DFT results

compound & symmetry & case & theory & remark & result \\
\hline
GaSb$_{3}$SeTe$_{5}$ & Pm, no. 6 & - & rVV10 & without LO-TO splitting & highest phonon wavenumber at q = 0 (without LO–TO splitting) 169 cm⁻¹ \\
MgAgAsO4 & Cmcm & - & r2SCAN+D3(BJ) & - & ε$_{s}$ 11.2 \\
zinc-blende MgSe & F-43m & +3% biaxial strain in the (001) plane, other dimensions held & DFT (PBEsol) & - & energy relative to the unstrained structure 13.94 meV atom⁻¹; average in-plane stress (tensile positive) 2.683 GPa \\
2H-YCuO2 & P63/mmc & -1.6% uniaxial strain along [0001] & r2SCAN meta-GGA & - & volume 15.2 Å3/atom \\